First-principles data

r²SCAN run on amorphous InGaZnO4 (cooled at 3 K/ps), Zn atom (bonded to 4 O at 1.93 to 2.05 Å), defect-free, quenched sample 3 (remark: such values missed their lab check; a learned potential made the glass) finished: quadrupole coupling C_Q of ⁶⁷Zn = 28.6 MHz, field-gradient asymmetry η = 0.62